DFT results

| crystal | case | method | remark | energy of the transition state less that on the clean surface, both relative to the gas [eV] |
|---|---|---|---|---|
| reaction Rh(cod)(Cp)* → Rh(cyclo[CCH2CH2CHCHCH2CH2CH])(Cp)* + H* on Rh(211) precovered with 7.9 NH per nm² | 1.78 nm² cell, cod: 1,5-cyclooctadiene | RPBE//rev-vdW-DF2 | it binds differently on the clean surface | 1.84 |
| reaction Ru(cymene)(chd)* → Ru(chd)* + cymene* on Ru(10-15) precovered with 5.9 NH per nm² | 1.69 nm² cell, chd: 1,3-cyclohexadiene, cymene: p-cymene | RPBE//rev-vdW-DF2 | the barrier may be far too high, as the path may not begin at the reactant's lowest pose; the layer rearranges into a higher form than its reference, and a lower one may exist; the search may have missed a lower arrangement of the layer; the clean surface was searched harder than the layer | 3.84 |